a regular Ge-Ge bond near the interface of nitrided GeO2 on Ge(001), 1.1 Å into the Ge from interface 2, total charge 0, reaction: among the atoms of Ge-Ge + NH3, a step that breaks Ge-N, Ge-Ge and N-H and forms Ge-H, Ge-H, Ge-O and Ge-N / RPBE (remark: one path at one site in one model; an end point may not be fully relaxed; not checked against measurements) / final-state energy, E_FS, with the bare neutral site and NH3 in the gas phase as the energy zero: 2.17 eV